{"compound": "H:Si₀.₅Ge₀.₅(100)-2×1 with both atoms of every dimer singly H-terminated", "system": "band of the Ge-H stretch of GeH bonded to Ge and two Si (one mode per cell) at the reacting site before the step Si-H* + Hf(NMe2)4 → Si-Hf(NMe2)3* + HNMe2, cell covering 1.2 square nanometres", "method": "GGA-PBEsol", "remark": "one random arrangement of the alloy", "harmonic normal-mode frequency [cm-1]": 2008}
{"compound": "one Ag atom on free-standing pristine monolayer 1H-MoS2, at 6% biaxial tension", "system": "where it lands, in a periodic sheet of 81 atoms", "method": "r²SCAN+rVV10", "remark": "the spin state depends on the k-mesh", "HOMO energy relative to the vacuum level on the atom's side [eV]": -5.06, "LUMO energy relative to the vacuum level on the atom's side [eV]": -4.91}
{"compound": "amorphous form of InGaZnO₄", "system": "O atom (bonded to 1 In and 2 Ga at 1.82 to 2.19 Å), defect-free quenched configuration #7", "method": "HSE06 on r²SCAN geometries", "remark": "such values missed their lab check; a learned potential made the glass", "¹⁷O quadrupole coupling constant (C_Q) [MHz]": 5.20}
{"compound": "gas-phase reaction e + CFClBr₂ → CFClBr + Br⁺ + 2e", "method": "r²SCAN-D4//ωB97X-D3(BJ)", "thermodynamic threshold (T = 0 K) [eV]": 14.20}